Simulation summary

With DFT (r2SCAN), we obtain for the trigonal CaMgZnAs₂(0001) surface (P3m1, No. 156) a surface formation energy of 0.65 J m-2. Calculations on the monoclinic Ti₁₀O₁₉(010) surface (C2/m, No. 12) with DFT (PBEsol) yield a surface formation energy of 0.71 J m-2. Calculations on the (100) surface of Zr3TeO8 (P-1) with DFT (r2SCAN) yield a surface formation energy of 0.72 J m-2. Calculations on the orthorhombic LuNiSn(201) surface (Pnma, No. 62) (non-spin-polarized) with DFT (r2SCAN) yield a surface formation energy of 1.39 J m-2. With DFT (r2SCAN), we obtain for the (10-1) surface of Pd5Pb3 (P2/c) (remark: perhaps lowered by a distortion) a surface formation energy of 0.88 J m-2. Calculations on the cubic Ba₂Sb₇I(110) surface (P2₁3, No. 198) with DFT (r2SCAN) yield a surface formation energy of 0.21 J m-2. With DFT (r2SCAN), we obtain for the (112) surface of LaNiGe3 (I4mm) (no spin) a surface formation energy of 0.92 J m-2. Calculations on the (11-3) surface of Pb2PtSn3O12 (P2/c) with r²SCAN+rVV10 yield a surface formation energy of 1.41 J m-2. Calculations on the (010) surface of MnSn5O12 (Pmmm) with r²SCAN+rVV10 (remark: may be polar) yield a surface formation energy of 1.60 J m-2. Calculations on the orthorhombic TaS₂(100) surface (Ama2, No. 40) with r²SCAN+rVV10 yield a surface formation energy of 0.16 J m-2. With r²SCAN+rVV10, we obtain for the (101) surface of Cu2BeSiTe4 (I-4) a surface formation energy of 0.58 J m-2. Calculations on the (021) surface of Bi3GeVMoO12 (P2) with DFT (r2SCAN) yield a surface formation energy of 0.56 J m-2. With r²SCAN+rVV10, we obtain for the orthorhombic Li₃AlSb₂(110) surface (Cmce, No. 64) a surface formation energy of 0.60 J m-2. Calculations on the NiAs-type BaO(101̄2) surface with DFT (r2SCAN) (remark: perhaps lowered by a distortion) yield a surface formation energy of 0.56 J m-2. Calculations on the triclinic SrY₄Si₃O₁₃(010) surface (P1, No. 1) with DFT (r2SCAN) yield a surface formation energy of 1.10 J m-2. Calculations on the (010) surface of Na15CuSi16O16N16 (P1) with DFT (r2SCAN) yield a surface formation energy of 0.48 J m-2. Calculations on the trigonal Zr₃Ta₂N₆(0001) surface (P3̄m1, No. 164) with DFT (r2SCAN) yield a surface formation energy of 0.06 J m-2. Calculations on the monoclinic TaOI₃(401̄) surface (P2₁/m, No. 11) with r²SCAN+rVV10 yield a surface formation energy of 0.12 J m-2. Calculations on the (110) surface of LiMgCuAl (F-43m) with DFT (PBEsol) yield a surface formation energy of 1.08 J m-2. With DFT (r2SCAN), we obtain for the orthorhombic NiIr₂(001) surface (Immm, No. 71) (non-spin-polarized) a surface formation energy of 2.77 J m-2. Calculations on the hexagonal Ti₂CoAl₃(202̄1) surface (P6₃/mmc, No. 194) with DFT (r2SCAN) yield a surface formation energy of 1.86 J m-2. With DFT (r2SCAN), we obtain for the (111) surface of orthorhombic Ca₃O(CO₄) (Pnma, No. 62) a surface formation energy of 0.95 J m-2. Calculations on the Te-I(112̄0) surface with r²SCAN+rVV10 yield a surface formation energy of 0.27 J m-2. Calculations on the monoclinic La₂AcWO₆Cl₃(001) surface (P2₁/m, No. 11) with r²SCAN+rVV10 yield a surface formation energy of 0.72 J m-2.